First-principles data

crystal & system & theory & remark & log10 of the lowest-barrier hop's rate per second (charge +1, from H on metal to a hydroxyl, at 100 °C) & log10 of the lowest-barrier hop's rate per second (charge +1, from H on metal to a hydroxyl, at 250 °C) & log10 of the lowest-barrier hop's rate per second (charge +1, from H on metal to a hydroxyl, at 400 °C) \\
\hline
an O vacancy holding one H in amorphous InGaZnO4 (cooled at 3 K/ps) & mean over sites & r2SCAN + transition-state theory & a learned potential made the glass; not checked against measurements; in r2SCAN it would probably ionise first at some sites & -2.6 & 2.0 & 4.6 \\